Computed values

| Compound | Case | Functional | Remark | ⁷¹Ga QCC (C_Q) [MHz] | Quadrupolar asymmetry parameter η_Q |
|---|---|---|---|---|---|
| a-InGaZnO4 model prepared by cooling at 270 K/ps | Ga atom (bonded to 5 O; 3.59 Å from the defect) at interstitial H (charge -1; as H on metal; nearest metals Zn at 1.6 Å, In at 1.9 Å, Zn at 2.9 Å, In at 3.1 Å and Ga at 3.2 Å) | r²SCAN | such values missed their lab check; a learned potential made the glass; usually not the lowest form at this charge | -31.3 | 0.21 |